{"formula": "RuS3Cl8", "sg": "P-1", "xc": "r2SCAN+rVV10", "mean Bader basin volume (Ru) [Å³]": 13.5, "mean Bader basin volume (S) [Å³]": 18.1, "mean Bader basin volume (Cl) [Å³]": 27.7}
{"formula": "ZrCu2", "sg": "Cmcm", "xc": "r2SCAN meta-GGA", "mean Bader basin volume (Zr) [Å³]": 14.7, "mean Bader basin volume (Cu) [Å³]": 15.4}
{"formula": "Ir5InGa4", "sg": "P4/mmm", "xc": "r2SCAN meta-GGA", "mean Bader basin volume (Ir) [Å³]": 18.3, "mean Bader basin volume (In) [Å³]": 14.4, "mean Bader basin volume (Ga) [Å³]": 9.7}
{"formula": "Cu2MgSiS4", "sg": "I-42m", "xc": "r2SCAN meta-GGA", "mean Bader basin volume (Cu) [Å³]": 13.9, "mean Bader basin volume (Mg) [Å³]": 6.4, "mean Bader basin volume (Si) [Å³]": 6.0, "mean Bader basin volume (S) [Å³]": 27.1}
{"formula": "La5Co", "sg": "C2/m", "xc": "r2SCAN meta-GGA", "mean Bader basin volume (La) [Å³]": 33.9, "mean Bader basin volume (Co) [Å³]": 26.8}
{"formula": "Ca3Ga3TaSi2O14", "sg": "P321", "xc": "r2SCAN meta-GGA", "mean Bader basin volume (Ca) [Å³]": 12.4, "mean Bader basin volume (Ga) [Å³]": 7.8, "mean Bader basin volume (Ta) [Å³]": 8.9, "mean Bader basin volume (Si) [Å³]": 2.9, "mean Bader basin volume (O) [Å³]": 14.8}
{"formula": "Ca4PbSn", "sg": "P4/mmm", "xc": "r2SCAN meta-GGA", "mean Bader basin volume (Ca) [Å³]": 18.1, "mean Bader basin volume (Pb) [Å³]": 72.5, "mean Bader basin volume (Sn) [Å³]": 71.7}
{"formula": "MnP4O12", "sg": "P21/c", "xc": "r2SCAN+U", "mean Bader basin volume (Mn) [Å³]": 6.4, "mean Bader basin volume (P) [Å³]": 2.9, "mean Bader basin volume (O) [Å³]": 15.3}
{"formula": "α-MoB2", "sg": "P6/mmm", "xc": "r2SCAN meta-GGA", "mean Bader basin volume (Mo) [Å³]": 11.7, "mean Bader basin volume (B) [Å³]": 7.3}
{"formula": "RbAgSe4", "sg": "P212121", "xc": "r2SCAN+rVV10", "mean Bader basin volume (Rb) [Å³]": 27.3, "mean Bader basin volume (Ag) [Å³]": 22.1, "mean Bader basin volume (Se) [Å³]": 30.0}
{"formula": "ordered InAs0.5P0.5", "sg": "P-4m2", "xc": "r2SCAN+rVV10", "mean Bader basin volume (In) [Å³]": 22.4, "mean Bader basin volume (As) [Å³]": 32.2, "mean Bader basin volume (P) [Å³]": 30.2}
{"formula": "Ca2LaInN", "sg": "P4/mmm", "xc": "r2SCAN+rVV10", "mean Bader basin volume (Ca) [Å³]": 15.0, "mean Bader basin volume (La) [Å³]": 24.8, "mean Bader basin volume (In) [Å³]": 50.1, "mean Bader basin volume (N) [Å³]": 18.6}
{"formula": "Ti3Mo2Pt", "sg": "Cmmm", "xc": "r2SCAN meta-GGA", "mean Bader basin volume (Ti) [Å³]": 10.0, "mean Bader basin volume (Mo) [Å³]": 20.0, "mean Bader basin volume (Pt) [Å³]": 23.2}
{"formula": "V4CoAuC2", "sg": "P-6m2", "xc": "r2SCAN meta-GGA", "mean Bader basin volume (V) [Å³]": 9.2, "mean Bader basin volume (Co) [Å³]": 15.9, "mean Bader basin volume (Au) [Å³]": 20.1, "mean Bader basin volume (C) [Å³]": 10.3}
{"formula": "Hf2TiRh3", "sg": "Immm", "xc": "r2SCAN meta-GGA", "mean Bader basin volume (Hf) [Å³]": 13.6, "mean Bader basin volume (Ti) [Å³]": 9.2, "mean Bader basin volume (Rh) [Å³]": 21.2}
{"formula": "Mo2Mn4Al3C3", "sg": "C2/c", "xc": "r2SCAN meta-GGA", "mean Bader basin volume (Mo) [Å³]": 15.3, "mean Bader basin volume (Mn) [Å³]": 11.6, "mean Bader basin volume (Al) [Å³]": 12.7, "mean Bader basin volume (C) [Å³]": 9.3}